DFT-PBE predicts that the (100) AuBa surface (Fm3̄m) has a surface energy of 0.30 J/m2.